Computed values

When an ordered monolayer of the alcohol C8H18O (R-OH → RO* + H*, R = octyl, H* on a surface anion) on bare rutile SnO2(110) (4.66 molecules per nm², 2 per cell) is calculated with optB88-vdW on rev-vdW-DF2 geometries (remark: not checked against measurements; sensitive to the slab's thickness; protons moved, so the layer isn't quite the equation's product), the SAM formation energy per molecule vs the unfunctionalized surface and gas-phase precursor (negative if exothermic) is -2.21 eV.
When an ordered monolayer of the phosphonic acid C11H25O3P (R-PO(OH)2 → RPO3H* + ½ H2, R = undecyl) on bare Ag(111) surface (1-molecule cell, 3.47 molecules/nm²) is calculated with rev-vdW-DF2 (remark: not checked against measurements), the SAM formation energy per molecule vs the unfunctionalized surface and gas-phase precursor (negative if exothermic) is -1.89 eV, the monolayer formation energy per unit area from the uncoated surface and the gas (negative if favourable) is -6.6 eV/nm² and the surface work function prior to functionalisation is 4.81 eV.
We ran optB88-vdW on rev-vdW-DF2 geometries on an ordered monolayer of the carboxylic acid C7H6O2 (R-COOH → RCOO* + ½ H2, R = phenyl) on bare Ir(111) surface (2-molecule cell, 3.93 molecules/nm²) (remark: not checked against measurements; a thicker slab probably binds a little more strongly) and found that its SAM formation energy per molecule vs the unfunctionalized surface and gas-phase precursor (negative if exothermic) is -1.31 eV.
When an ordered monolayer of the phosphonic acid C10H6F17O3P (R-PO(OH)2 → RPO3H* + H*, R = 1H,1H,2H,2H-perfluorodecyl, H* on a surface anion) on bare wurtzite ZnO(10-10) (1-molecule cell, 2.98 molecules/nm²) is calculated with optB88-vdW on rev-vdW-DF2 geometries (remark: not checked against measurements), the SAM formation energy per molecule vs the unfunctionalized surface and gas-phase precursor (negative if exothermic) is -4.53 eV.
We ran r2SCAN+rVV10 on rev-vdW-DF2 geometries on an ordered monolayer of the carboxylic acid C7HF5O2 (R-COOH → RCOO* + H*, R = pentafluorophenyl, H* on a surface anion) on bare (101)-oriented anatase TiO2 substrate (2-molecule cell, 2.07 molecules/nm²) (remark: not checked against measurements) and found that its SAM formation energy per molecule vs the unfunctionalized surface and gas-phase precursor (negative if exothermic) is -1.90 eV.
When an ordered monolayer of the alcohol C8H18O (R-OH → RO* + ½ H2, R = octyl) on pristine TiN(100) (1-molecule cell, 3.74 molecules/nm²) is calculated with BEEF-vdW on rev-vdW-DF2 geometries (remark: not checked against measurements), the SAM formation energy per molecule vs the unfunctionalized surface and gas-phase precursor (negative if exothermic) is -1.63 eV and the surface work function prior to functionalisation is 3.15 eV.
When an ordered monolayer of the carboxylic acid C9H18O2 (R-COOH → RCOO* + ½ H2, R = octyl) on bare Al(111) surface (1-molecule cell, 3.63 molecules/nm²) is calculated with BEEF-vdW on rev-vdW-DF2 geometries (remark: not checked against measurements; a thicker slab binds a little more weakly), the SAM formation energy per molecule vs the unfunctionalized surface and gas-phase precursor (negative if exothermic) is -2.15 eV.
When an ordered monolayer of the phosphonic acid C4H11O3P (R-PO(OH)2 → RPO3H* + ½ H2, R = butyl) on bare Re(0001) surface (2-molecule cell, 4.36 molecules/nm²) is calculated with BEEF-vdW on rev-vdW-DF2 geometries (remark: not checked against measurements), the SAM formation energy per molecule vs the unfunctionalized surface and gas-phase precursor (negative if exothermic) is -1.90 eV and the surface work function prior to functionalisation is 5.23 eV.
We ran BEEF-vdW on rev-vdW-DF2 geometries on an ordered monolayer of the thiol C8H18S (R-SH → RS* + ½ H2, R = octyl) on bare Ni(111) surface (1-molecule cell, 3.85 molecules/nm²) (remark: not checked against measurements) and found that its SAM formation energy per molecule vs the unfunctionalized surface and gas-phase precursor (negative if exothermic) is -1.56 eV and its surface work function prior to functionalisation is 5.28 eV.
When an ordered monolayer of the carboxylic acid C13H10O2 (R-COOH → RCOO* + H*, R = biphenyl-4-yl, H* on a surface anion) on HfO2(001) (monoclinic, clean surface) (2-molecule cell, 2.53 molecules/nm²) is calculated with BEEF-vdW on rev-vdW-DF2 geometries (remark: not checked against measurements; the surface may rebuild to a lower form; includes a rearrangement of the surface), the SAM formation energy per molecule vs the unfunctionalized surface and gas-phase precursor (negative if exothermic) is -2.50 eV.
When an ordered monolayer of C6H6O (R-OH → RO* + H*, R = phenyl, H* on a surface anion) on bare monoclinic ZrO2(001) (2.48 molecules per nm², 2 per cell) is calculated with BEEF-vdW on rev-vdW-DF2 geometries (remark: not checked against measurements; the surface may rebuild to a lower form), the SAM formation energy per molecule vs the unfunctionalized surface and gas-phase precursor (negative if exothermic) is -1.60 eV.
We ran optB88-vdW on rev-vdW-DF2 geometries on an ordered monolayer of the alcohol C10H5F17O (R-OH → RO* + ½ H2, R = 1H,1H,2H,2H-perfluorodecyl) on bare Ru(0001) (2.27 molecules per nm², 1 per cell) (remark: not checked against measurements) and found that its SAM formation energy per molecule vs the unfunctionalized surface and gas-phase precursor (negative if exothermic) is -1.74 eV.
We ran rev-vdW-DF2 on an ordered monolayer of C6H6O (R-OH → RO* + H*, R = phenyl, H* on a surface anion) on pristine GaN(10-10) (2-molecule cell, 4.06 molecules/nm²) (remark: not checked against measurements) and found that its SAM formation energy per molecule vs the unfunctionalized surface and gas-phase precursor (negative if exothermic) is -2.85 eV and its monolayer formation energy per unit area from the uncoated surface and the gas (negative if favourable) is -11.5 eV/nm².
We ran r2SCAN+rVV10 on rev-vdW-DF2 geometries on an ordered monolayer of the carboxylic acid C9H18O2 (R-COOH → RCOO* + H*, R = octyl, H* on a surface anion) on pristine RuO2(110) (2-molecule cell, 5.1 molecules/nm²) (remark: not checked against measurements; r2SCAN+rVV10's magnetism here may be an artefact; not every molecule is bonded to the surface; protons moved, so the layer isn't quite the equation's product; without spin, though the layer may be magnetic) and found that its SAM formation energy per molecule vs the unfunctionalized surface and gas-phase precursor (negative if exothermic) is -2.52 eV.
When an ordered monolayer of the thiol C11H24OS (R-SH → RS* + ½ H2, R = 11-hydroxyundecyl) on bare Au(111) surface (2-molecule cell, 5.49 molecules/nm²) is calculated with r2SCAN+rVV10 on rev-vdW-DF2 geometries (remark: not checked against measurements; without the metal adatoms that real thiolates bind; without the herringbone reconstruction), the SAM formation energy per molecule vs the unfunctionalized surface and gas-phase precursor (negative if exothermic) is -1.51 eV.
When an ordered monolayer of the carboxylic acid C9H18O2 (R-COOH → RCOO* + H*, R = octyl, H* on a surface anion) on pristine AlN(10-10) (2-molecule cell, 4.32 molecules/nm²) is calculated with rev-vdW-DF2 (remark: not checked against measurements), the SAM formation energy per molecule vs the unfunctionalized surface and gas-phase precursor (negative if exothermic) is -4.54 eV and the monolayer formation energy per unit area from the uncoated surface and the gas (negative if favourable) is -19.6 eV/nm².
We ran optB88-vdW on rev-vdW-DF2 geometries on an ordered monolayer of the carboxylic acid C5H10O2 (R-COOH → RCOO* + H*, R = butyl, H* on a surface anion) on Al2O3(1-102) (α phase, clean surface) (1-molecule cell, 4.11 molecules/nm²) (remark: not checked against measurements) and found that its SAM formation energy per molecule vs the unfunctionalized surface and gas-phase precursor (negative if exothermic) is -3.50 eV.
We ran BEEF-vdW on rev-vdW-DF2 geometries on an ordered monolayer of the phosphonic acid C8H19O3P (R-PO(OH)2 → RPO3H* + ½ H2, R = octyl) on pristine ZrN(100) (1-molecule cell, 4.77 molecules/nm²) (remark: not checked against measurements) and found that its SAM formation energy per molecule vs the unfunctionalized surface and gas-phase precursor (negative if exothermic) is -4.03 eV and its surface work function prior to functionalisation is 2.72 eV.
We ran r2SCAN+rVV10 on rev-vdW-DF2 geometries on an ordered monolayer of the carboxylic acid C3H6O2 (R-COOH → RCOO* + ½ H2, R = ethyl) on pristine RuAl(110) (2-molecule cell, 3.19 molecules/nm²) (remark: not checked against measurements; r2SCAN+rVV10's magnetism here may be an artefact) and found that its SAM formation energy per molecule vs the unfunctionalized surface and gas-phase precursor (negative if exothermic) is -1.50 eV and its surface work function prior to functionalisation is 4.82 eV.
When an ordered monolayer of the alcohol C8H18O (R-OH → RO* + H*, R = octyl, H* on a surface anion) on bare tetragonal SrTiO3(001), TiO2-ended (3-molecule cell, 4.95 molecules/nm²) is calculated with BEEF-vdW on rev-vdW-DF2 geometries (remark: not checked against measurements), the SAM formation energy per molecule vs the unfunctionalized surface and gas-phase precursor (negative if exothermic) is -1.56 eV.
We ran r2SCAN+rVV10 on rev-vdW-DF2 geometries on an ordered monolayer of the alkyne C10H18 (R-C≡CH → RCC* + ½ H2, R = octyl) on bare Rh(111) surface (1-molecule cell, 4.02 molecules/nm²) (remark: not checked against measurements) and found that its SAM formation energy per molecule vs the unfunctionalized surface and gas-phase precursor (negative if exothermic) is -2.92 eV and its surface work function prior to functionalisation is 5.24 eV.
We ran BEEF-vdW on rev-vdW-DF2 geometries on an ordered monolayer of the phosphonic acid C4H11O3P (R-PO(OH)2 → RPO3* + H2, R = butyl) on bare Cu(111) surface (2-molecule cell, 5.21 molecules/nm²) (remark: not checked against measurements; the molecules pull a cation off the surface, and may etch it) and found that its SAM formation energy per molecule vs the unfunctionalized surface and gas-phase precursor (negative if exothermic) is -0.09 eV.
When an ordered monolayer of the phosphonic acid C18H39O3P (R-PO(OH)2 → RPO3* + H2, R = octadecyl) on bare Pt(111) (5 molecules per nm², 1 per cell) is calculated with BEEF-vdW on rev-vdW-DF2 geometries (remark: not checked against measurements), the SAM formation energy per molecule vs the unfunctionalized surface and gas-phase precursor (negative if exothermic) is -0.13 eV and the surface work function prior to functionalisation is 5.92 eV.